{"compound": "monoclinic Na2Sr2PbO5", "space_group": "C2, monoclinic", "method": "DFT-HSE06", "theoretical bandgap [eV]": 2.80}
{"compound": "monoclinic Rb3MoN3", "space_group": "C2/m, monoclinic", "method": "DFT-HSE06", "theoretical bandgap [eV]": 2.30}